Calculated properties

* zinc-blende AlAs [F-43m], vacancy of Al next to a vacancy of As, charge -2, atom: As with 3 Al at 2.40 to 2.42 Å, 2.2 Å from the defect: r2SCAN ΔSCF (remark: such values missed their lab check) EB(As 3d) − EB(As 3d, perfect crystal) -1.49 eV, initial-state component of the arsenic 3d XPS chemical shift, referenced to the defect-free host -1.44 eV, final-state contribution to the As 3d core-level shift relative to the perfect crystal -0.05 eV
* NiSi₂(111) slab with one Zn atom substituted at the Ni site 3.8 Å below its Si-terminated surface: BEEF-vdW on rescaled rev-vdW-DF2 geometries (remark: the same calculation in rev-vdW-DF2 missed its lab check on pure metals) Zn-for-Ni substitutional energy E_subst (reference states: pure solid Zn, pure ferromagnetic solid Ni) 2.98 eV
* zirconium-substituted HfO₂ in the antipolar Pbca structure with a dopant cation fraction of 25% and plane-by-plane filling of contiguous cation planes normal to the polar cell's b axis, no external stress, supercell composition Hf₂₄Zr₈O₆₄: PBEsol shortest pseudocubic lattice parameter 4.999 angstrom, intermediate-length cell edge in the pseudocubic setting 5.052 angstrom, largest pseudocubic lattice parameter 5.225 angstrom
* clean Rh(111) slab, etch step SF6(g) → 3 F (each on 1 Rh) + SF3 (near the surface, with no covalent bond to it), where the SF3 is held as a cation (SF6 breaking its S-F bond), surface area of 0.99 nm² per cell: RPBE//r2SCAN+rVV10 (remark: not checked against measurements; its electronic state is in doubt; r2SCAN+rVV10's magnetism here may be an artefact) activation energy from the adsorbed state 0.60 eV, transition state energy with respect to the separated reactants 0.83 eV, reverse barrier 1.77 eV, overall barrier height, max(Ej − Ei) for state j after state i 0.83 eV
* reaction Ni(Me-amd)2* → Ni(Me-amd)* + Me-amd* on Ni/Si-terminated NiSi(111), Me-amd: N,N'-dimethylacetamidinate: rev-vdW-DF2 d(Ni–N) at the transition state for the bond being cleaved 2.19 angstrom, modulus of the imaginary harmonic frequency of the transition structure on a rigid slab 52 cm^-1, net charge on the adsorbate at the saddle point (Bader partitioning) -1.50 e, zero-point energy contribution to the forward activation barrier -0.03 eV
* Hf(HI)NI on the Hf/N-terminated (100) surface of HfN: rev-vdW-DF2 (remark: the program warned about an electronic state) shortest Hf-N distance (adsorbate Hf, surface N) 2.18 angstrom, shortest bond between an Hf atom of the adsorbate and an Hf atom of the surface 3.00 angstrom, shortest I-Hf distance (adsorbate I, surface Hf) 3.05 angstrom, shortest N-Hf distance (adsorbate N, surface Hf) 1.99 angstrom, longest Hf–I bond in the adsorbed species 2.88 angstrom, I–H bond length in the adsorbate 1.86 angstrom
* Sc₂RuIn [P4/mmm]: r2SCAN with spin–orbit coupling + Boltzmann transport (remark: the same calculation in r2SCAN missed its lab check) phonon-limited electrical resistivity along a at 295 K 18.9 μΩ cm, ρc(295 K), phonon-limited 8.97 μΩ cm, direction-averaged phonon-limited resistivity at 295 K 13.8 μΩ cm
* solid Ga(thf)Cl3, molecular crystal, space group P21/m, Z = 2 in the primitive cell: r2SCAN+rVV10//rev-vdW-DF2 (remark: the same calculation in rev-vdW-DF2 missed its lab check on differences between like compounds) electronic energy change on sublimation (no vibrational terms) 96.9 kJ mol⁻¹, ΔH_sub(298 K) 91.7 kJ mol⁻¹
* planar-constrained layered hexagonal phase of AlN with 2.08% of the cations replaced by Mg and 2.08% of the anions by O, fully relaxed, single Al₄₇MgN₄₇O SQS: r2SCAN (remark: not checked against measurements) relative energy with respect to the wurtzite phase 216.0 meV per formula unit
* adsorbate layer of SiF on NbSi₂(101̄2) with Si termination, in-plane cell area 1.53 nm²: optB88-vdW//rev-vdW-DF2 (remark: not checked against measurements) E_f/adsorbate (mean) at 0.7 per nm², gas references HF, SiH₄ and H₂ -1.78 eV, E_f/adsorbate (mean) at 2.0 per nm², gas references HF, SiH₄ and H₂ -1.81 eV, E_f/adsorbate (mean) at 3.9 per nm², gas references HF, SiH₄ and H₂ -1.76 eV, E_f/adsorbate (mean) at 7.8 per nm², gas references HF, SiH₄ and H₂ -1.54 eV, E_f/adsorbate (mean) at 9.8 per nm², gas references HF, SiH₄ and H₂ -1.37 eV
* amorphous In-Ga-Zn oxide (In:Ga:Zn = 2:1:1), Ga atom (bonded to 4 O at 1.82 to 1.86 Å), defect-free, quenched sample 5: LAK on r2SCAN geometries (remark: such values missed their lab check; a learned potential made the glass) ⁷¹Ga C_Q 18.8 MHz
* F at the (11-21)[1-100] symmetric tilt grain boundary in hcp Ru, one solute atom per 0.84 nm²: RPBE (remark: only its sign in r2SCAN was checked against measurements) Rice-Wang ΔW_sep per solute, no solute migration to a better surface site after cleavage (< 0 embrittling) -4.39 eV
* monoclinic gallia, Ni at the Ga position, charge -1, spin 1, on the Ga site with 6 O at a mean 2.00 Å, about Cs symmetry, nucleus: Ga with 6 O at 1.90 to 2.12 Å, 3.02 Å from the atom with the most spin, mean of 2 alike: DD-PBE0 on HSE06 geometries ⁶⁹Ga quadrupole coupling constant -8.21 MHz, local spin population from Voronoi analysis 0.000 electrons
* amorphous InGaZnO_x (In/Ga/Zn molar ratio 5/1/6), O atom (bonded to 2 In, 1 Ga and 1 Zn; 2.68 Å from the defect) at an O vacancy holding one H (charge -1; as H on metal; the missing O was bonded to 4 In; nearest metals In at 1.7 Å, In at 2.2 Å, In at 2.3 Å, In at 2.6 Å and In at 3.7 Å): r2SCAN (remark: not checked against measurements; a learned potential made the glass; it may ionize in a larger cell; metals trap two of the electrons, and in HSE06 such forms are almost never as stable as charge +1; without the cell's charged background, about 0.2 eV higher per unit of positive charge; with the core hole its sign may differ) O 1s binding energy shift in the initial-state approximation, relative to the O mean in the pristine film 0.04 eV, O 1s binding energy shift in the initial-state approximation, relative to the same atom without the defect -0.16 eV
* dissociative electron ionisation of an isolated GeH(NH₂)₂ molecule into Ge(NH₂)₂⁺, atomic hydrogen and 2 outgoing electrons: PBE0-D3(BJ)//ωB97X-D3(BJ) (remark: not checked against measurements) thermochemical onset at 0 K 9.75 eV
* one Na atom on free-standing graphene with a single C vacancy whose 3 rim atoms are replaced by N, where it lands, in a periodic sheet of 71 atoms: r2SCAN+rVV10 adatom-side work function 3.50 eV